{"formula": "Fe3Ni", "sg": "Pm-3m, #221", "xc": "r2SCAN", "largest atomic magnetic moment [Bohr magnetons]": 3.04, "magnetic polarization J [T]": 2.35, "absolute value of the spin polarization at EF [%]": 64, "magnetic energy difference ΔE = E_other − EFM (lowest-energy other order) [meV per magnetic atom]": 86.9}
{"formula": "NbMnSi", "sg": "Pnma, #62", "xc": "r2SCAN", "largest atomic magnetic moment [Bohr magnetons]": 2.39, "magnetic polarization J [T]": 0.58, "absolute value of the spin polarization at EF [%]": 27, "magnetic energy difference ΔE = E_other − EFM (lowest-energy other order) [meV per magnetic atom]": 41}
{"formula": "Ti2TaCo6Ge3", "sg": "I4/mmm, #139", "xc": "r2SCAN", "largest atomic magnetic moment [Bohr magnetons]": 1.28, "magnetic polarization J [T]": 0.54, "absolute value of the spin polarization at EF [%]": 100, "magnetic energy difference ΔE = E_other − EFM (lowest-energy other order) [meV per magnetic atom]": 104}
{"formula": "CrCl3", "sg": "Pm-3m, #221", "xc": "PBE", "largest atomic magnetic moment [Bohr magnetons]": 2.58, "magnetic polarization J [T]": 0.00, "magnetic energy difference ΔE = E_other − EFM (lowest-energy other order) [meV per magnetic atom]": -85.6, "expt.": "CrCl3 (phase not stated): saturation magnetisation = 0.388 T (1.5 K); CrCl3 (vacancy-ordered CdCl2 type): ordered moment = 3 μB (for Cr)"}